Calculated properties

Cs2GeCl6 (cesium hexachlorogermanate), thin (111)-oriented layer, roughly 11 Å in thickness, outermost Cs sites occupied by Cu by LDA -> mean nearest-neighbour distance 2.312 Å, thickness between the outermost atoms 8.398 Å, nearest-neighbor distance between a substituted site and the rest of the film 2.175 Å
TiSi (titanium monosilicide) (Cmmm), (010) face, 6.2 Å thick film by PBEsol -> mean nearest-neighbour distance 2.617 Å, slab thickness d between the centres of the outermost atoms 4.116 Å, min. internuclear distance 2.616 Å
LiF (lithium fluoride) (Fm-3m), (001) face, 13.7 Å thick film by LDA -> mean nearest-neighbour distance 1.942 Å, slab thickness d between the centres of the outermost atoms 11.76 Å, min. internuclear distance 1.917 Å
graphite (carbon) (P6_3/mmc), two-dimensional crystal, number of layers: 2 by r2SCAN+rVV10 -> mean nearest-neighbour distance 1.418 Å, thickness between the outermost atoms 3.357 Å, avg. interlayer spacing 3.356 Å
Mg4ZnO5 (C2/m), (100) surface, 17.2 Å film by r2SCAN -> mean nearest-neighbour distance 2.021 Å, slab thickness d between the centres of the outermost atoms 16.22 Å, min. internuclear distance 1.859 Å
ordered AlTe0.5Se0.5 (R3m), two-dimensional crystal, number of layers: 2 by PBE+D3(BJ) -> mean nearest-neighbour distance 2.550 Å, thickness between the outermost atoms 13.32 Å, avg. interlayer spacing 8.309 Å
HfCoNiSi2(100) surface (I-4m2), 3.7 Å thick film by PBEsol -> mean nearest-neighbour distance 2.239 Å, slab thickness d between the centres of the outermost atoms 2.998 Å, min. internuclear distance 2.187 Å
ZnPbNP (P3m1), (11-20) surface, 7.5 Å film by PBEsol -> mean nearest-neighbour distance 2.105 Å, slab thickness d between the centres of the outermost atoms 6.721 Å, min. internuclear distance 1.930 Å
SnSSe (C2/m), two-dimensional crystal, number of layers: 2 by PBE+D3(BJ) -> mean nearest-neighbour distance 2.626 Å, thickness between the outermost atoms 9.189 Å, avg. interlayer spacing 5.942 Å
MoTi(110) surface (Pm-3m), 11.1 Å thick film by PBEsol -> mean nearest-neighbour distance 2.650 Å, slab thickness d between the centres of the outermost atoms 8.700 Å, min. internuclear distance 2.630 Å
alpha-quartz SiO2 (P3221), (10-10) surface, 7.1 Å film by PBEsol (remark: doubtful: the cell's symmetry or starting geometry may have kept it from a lower structure) -> mean nearest-neighbour distance 1.565 Å, slab thickness d between the centres of the outermost atoms 6.188 Å, min. internuclear distance 1.537 Å
hcp gold(0001) surface (P6_3/mmc), 12.0 Å thick film by PBEsol -> mean nearest-neighbour distance 2.865 Å, slab thickness d between the centres of the outermost atoms 9.598 Å, min. internuclear distance 2.865 Å
wurtzite ZnSe (P63mc), (11-20) surface, 6.1 Å film by r2SCAN -> mean nearest-neighbour distance 2.396 Å, slab thickness d between the centres of the outermost atoms 4.266 Å, min. internuclear distance 2.371 Å
ScSb (scandium antimonide), thin (001)-oriented layer, roughly 12 Å in thickness, outermost Sc sites occupied by Lu by PBE -> mean nearest-neighbour distance 2.951 Å, thickness between the outermost atoms 9.354 Å, nearest-neighbor distance between a substituted site and the rest of the film 2.948 Å
MgScAlO4 (R3m), (11-20) surface, 4.9 Å film by PBEsol -> mean nearest-neighbour distance 1.895 Å, slab thickness d between the centres of the outermost atoms 3.500 Å, min. internuclear distance 1.793 Å
ZrTa4C5 (Immm), (010) surface, 4.5 Å film by PBE -> mean nearest-neighbour distance 2.169 Å, slab thickness d between the centres of the outermost atoms 2.559 Å, min. internuclear distance 2.135 Å
Cu3Au-type PtCu3(111) surface, 8.6 Å thick film by PBE -> mean nearest-neighbour distance 2.603 Å, slab thickness d between the centres of the outermost atoms 6.438 Å, min. internuclear distance 2.590 Å
In2PBr(100) surface (Pmn2_1), 8.3 Å thick film by PBEsol -> mean nearest-neighbour distance 2.608 Å, slab thickness d between the centres of the outermost atoms 7.302 Å, min. internuclear distance 2.436 Å
fluorite-type nickel disilicide(111) surface, 12.6 Å thick film by PBE -> mean nearest-neighbour distance 2.341 Å, slab thickness d between the centres of the outermost atoms 10.80 Å, min. internuclear distance 2.324 Å
NiHgAl4 (R-3m), (11-20) surface, 6.2 Å film by PBEsol -> mean nearest-neighbour distance 2.443 Å, slab thickness d between the centres of the outermost atoms 4.532 Å, min. internuclear distance 2.365 Å
TaN, (11-20) film, about 10 Å thick, with Nb for the outermost Ta by PBE -> mean nearest-neighbour distance 2.177 Å, thickness between the outermost atoms 8.691 Å, nearest-neighbor distance between a substituted site and the rest of the film 2.074 Å
WPI (P6_3mc), two-dimensional crystal, number of layers: 1 by PBE+D3(BJ) -> mean nearest-neighbour distance 2.563 Å, thickness between the outermost atoms 3.485 Å, unit cell dimension a 3.398 Å
BaCd2Sb2, thin (10-11)-oriented layer, ≈7-Å-thick layer with the outermost Ba substituted by Ca, indices in the ordered crystal's lattice basis by PBEsol -> mean nearest-neighbour distance 2.924 Å, thickness between the outermost atoms 4.298 Å, nearest-neighbor distance between a substituted site and the rest of the film 3.218 Å
TaW2N3 (P-62m), (10-10) surface, 8.6 Å film by PBEsol -> mean nearest-neighbour distance 2.113 Å, slab thickness d between the centres of the outermost atoms 6.987 Å, min. internuclear distance 2.033 Å
Ru3Rh(010) surface (Pmmn), 4.3 Å thick film by PBE -> mean nearest-neighbour distance 2.544 Å, slab thickness d between the centres of the outermost atoms 2.190 Å, min. internuclear distance 2.521 Å
CoAl2 (I4/mmm), (001) surface, 16.6 Å film by PBEsol -> mean nearest-neighbour distance 2.474 Å, slab thickness d between the centres of the outermost atoms 14.97 Å, min. internuclear distance 2.459 Å
Ge2Al2Se5 (P-3m1), two-dimensional crystal, number of layers: 2 by rVV10 -> mean nearest-neighbour distance 2.688 Å, thickness between the outermost atoms 28.82 Å, avg. interlayer spacing 15.99 Å
Bi2O2Se (I4/mmm), (101) surface, 7.5 Å film by PBE -> mean nearest-neighbour distance 2.321 Å, slab thickness d between the centres of the outermost atoms 5.862 Å, min. internuclear distance 2.162 Å
Sc3In2GaN6(010) surface (C2/m), 9.6 Å thick film by PBEsol -> mean nearest-neighbour distance 2.113 Å, slab thickness d between the centres of the outermost atoms 7.935 Å, min. internuclear distance 2.000 Å
ordered Ga0.5Al0.5Sb(100) surface (P-4m2), 19.6 Å thick film by PBEsol -> mean nearest-neighbour distance 2.650 Å, slab thickness d between the centres of the outermost atoms 17.95 Å, min. internuclear distance 2.620 Å
Ti (titanium) (P6/mmm), (0001) face, 7.5 Å thick film by PBE -> mean nearest-neighbour distance 2.706 Å, slab thickness d between the centres of the outermost atoms 5.339 Å, min. internuclear distance 2.640 Å
Y2Ni2Ge, (100) film, about 8 Å thick (on the ordered crystal's own axes), with Co for the outermost Ni by PBEsol -> mean nearest-neighbour distance 2.515 Å, thickness between the outermost atoms 6.239 Å, nearest-neighbor distance between a substituted site and the rest of the film 2.350 Å